Simulation summary

Task: estimate the r2SCAN+rVV10//rev-vdW-DF2 result for Al(CH$_2$CHCH$_2$)I$_2$/Ni$_2$Al$_3$(10$\bar{1}$1) (Al-terminated) (remark: the same calculation in rev-vdW-DF2 missed its lab check on binding energies).
Answer: Gibbs adsorption energy within the harmonic approximation at 200 °C and 10 Pa -1.86 eV, Gibbs adsorption energy within the harmonic approximation at 300 °C and 10 Pa -1.54 eV and Gibbs adsorption energy within the harmonic approximation at 400 °C and 10 Pa -1.22 eV

Task: estimate the optB88-vdW//rev-vdW-DF2 result for Al(iPr-amd)(C2H5)2 adsorbed on Al/Cu-terminated η2-CuAl(001) (axes b < c < a) (iPr-amd: N,N'-diisopropylacetamidinate) (remark: the same calculation in rev-vdW-DF2 missed its lab check on binding energies; some starts fell apart, so it may be short-lived).
Answer: Gibbs adsorption energy within the harmonic approximation at 200 °C and 10 Pa 0.30 eV, Gibbs adsorption energy within the harmonic approximation at 300 °C and 10 Pa 0.68 eV and Gibbs adsorption energy within the harmonic approximation at 400 °C and 10 Pa 1.05 eV

Q: What does r2SCAN+rVV10//rev-vdW-DF2 give for Al(Me-amd)Cl2 adsorbed on Al-terminated θ-CuAl2(001) (Me-amd: N,N'-dimethylacetamidinate) (remark: the same calculation in rev-vdW-DF2 missed its lab check on binding energies)?
A: The Gibbs adsorption energy within the harmonic approximation at 300 °C and 10 Pa is 0.04 eV and the Gibbs adsorption energy within the harmonic approximation at 400 °C and 10 Pa is 0.39 eV.

Q: What does rev-vdW-DF2 give for the MoO$_2$I/Mo(111) adsorption system (remark: this method missed its lab check on binding energies; a pose with a barely broken bond is lower; some starts fell apart, so it may be short-lived)?
A: The Gibbs adsorption energy within the harmonic approximation at 200 °C and 10 Pa is -5.56 eV, the Gibbs adsorption energy within the harmonic approximation at 300 °C and 10 Pa is -5.25 eV and the Gibbs adsorption energy within the harmonic approximation at 400 °C and 10 Pa is -4.94 eV.

Q: What does r2SCAN+rVV10//rev-vdW-DF2 give for H$_2$O adsorbed on RuAl(110) exposing both Al and Ru atoms (remark: the same calculation in rev-vdW-DF2 missed its lab check on binding energies; the slab's lower magnetic state isn't used)?
A: The Gibbs adsorption energy within the harmonic approximation at 200 °C and 10 Pa is 0.39 eV, the Gibbs adsorption energy within the harmonic approximation at 300 °C and 10 Pa is 0.60 eV and the Gibbs adsorption energy within the harmonic approximation at 400 °C and 10 Pa is 0.80 eV.